First-principles data

Q: What does r2SCAN give for LuCu5 (F-43m)?
A: The states at the Fermi level per eV per atom of its element (Lu 5d) is 1.01, the states at the Fermi level per eV per atom of its element (Lu 4f) is 0.003 and the states at the Fermi level per eV per atom of its element (Cu 3d) is 0.15.

Q: What does r2SCAN give for OsSi (Pm-3m)?
A: The states at the Fermi level per eV per atom of its element (Os 5d) is 0.11 and the states at the Fermi level per eV per atom of its element (Si 3p) is 0.042.

Q: What does r2SCAN+rVV10 give for SrSnSb (P4/nmm)?
A: The states at the Fermi level per eV per atom of its element (Sr 4d) is 0.15, the states at the Fermi level per eV per atom of its element (Sn 5s) is 0.051, the states at the Fermi level per eV per atom of its element (Sn 5p) is 0.37, the states at the Fermi level per eV per atom of its element (Sb 5s) is 0.004 and the states at the Fermi level per eV per atom of its element (Sb 5p) is 0.36.

Task: estimate the r2SCAN result for NaNpPd2P2 (P-3m1).
Answer: states at the Fermi level per eV per atom of its element (Np 6d) 0.21, states at the Fermi level per eV per atom of its element (Np 5f) 0.71, states at the Fermi level per eV per atom of its element (Pd 4d) 0.25 and states at the Fermi level per eV per atom of its element (P 3p) 0.37